HCl/SiO2 (single molecule on a pristine free-standing hexagonal bilayer) was studied in RPBE-D3(0) on r2SCAN+rVV10 geometries (remark: r2SCAN+rVV10 missed its lab check on the few such cases measured; partly strain, at r2SCAN+rVV10's lattice constant), where its energy at the top of the permeation barrier, measured from the gas-phase level equals 1.70 eV, its activation energy for permeation from the physisorbed state equals 1.91 eV and its energy needed to climb from the intrapore minimum to the highest point on the way through equals 1.52 eV.